Computed values

Calculations on tetragonal Sn2CoZnS4 (P4/mmm) (cell parameters taken from Pb2CoZnS4) with DFT (PBEsol) yield a calculated bandgap energy of 0.00 eV.

Calculations on A15 Mo3Ge (Pm-3n) with DFT (r2SCAN) yield a volume of 15.1 A^3/atom.